Task: estimate the PBEsol result for BaSrO2 in P-6m2 (+2% uniaxial strain along [11-20]).
Answer: frequency of the lowest Γ-point optical mode (negative values denote imaginary frequencies) 96.01 1/cm, average high-frequency dielectric constant 4.364 and directionally averaged long-wavelength refractive index 2.089